Compound; Space group; Method; εs
Ga2AlP3; I-4m2; GGA-PBE; 12.0